Computed values

At the optB88-vdW level, a cadmium substitutional on aluminum (site 2 of 2) in Ti5Ru8Al3 [P2/m, no. 10] (substitution level 1/6) shows a N(E) within ~0.4 eV of EF of 0.485 states/eV per atom. According to HSE06, Sr2RhGa [R3m, no. 160] (remark: doubtful: it includes the strain energy of another functional's geometry) has a formation energy of -0.54 eV atom⁻¹. At the HSE06 level, a lanthanum substitutional on hafnium (site 2 of 2) in HfSnO4 [Pmmm, no. 47] (substitution level 1/4) shows a theoretical E_LUMO − E_HOMO of 0.000 eV. At the TASK level, a two-dimensional (2D) nanosheet of CuC2NH2Br [P-1, no. 2] (thickness 1 layer) shows an electron affinity (EA) of 3.32 eV. According to r2SCAN, TiWAs2 [Pmc2_1, no. 26] has a theoretical bandgap of 0.00 eV. At the PBEsol+DMFT level, a (10-10) slab of Fe6SiGe2 [P-62m, no. 189] (5.6 Å thick film) shows a largest paramagnetic-state d-shell local moment at long times of 2.201 Bohr magnetons and a largest instantaneous d-electron local moment of 2.527 Bohr magnetons. According to HSE06, P substituting for Sn in half-Heusler TaCoSn [F-43m] (1 in 8) has a theoretical largest energy gap near the Fermi level of 1.199 eV and a theoretical E_LUMO − E_HOMO of 0.000 eV. At the HSE06 level, a (110) slab of Ru4RhAl5 [P4/mmm, no. 123] (8.4 Å thick film) (remark: doubtful: it includes the strain energy of another functional's geometry) shows a surface energy γ of 2.48 J/m^2.